{"formula": "CdHgPI", "sg": "Pmm2", "case": "substitutional aluminum on the mercury site, dopant: Al, 25%", "xc": "GGA-PBEsol", "length of lattice vector a [angstrom]": 4.419, "b-axis lattice constant [angstrom]": 4.458, "unit cell dimension c [angstrom]": 6.298, "average distance from the dopant site to its 2 nearest neighbors [angstrom]": 2.361, "change in average atomic volume [%]": -1.357}